Computed values

ZnO [#186], H_i at the threading screw dislocation (b = c), b = [0001], line direction [0001], lowest-energy core found, one defect every 10.4 Å along the line by r2SCAN → d_NN(H), bulk, q = +1 0.960 Å, q_Löwdin(H), bulk, defect charge +1 0.33 e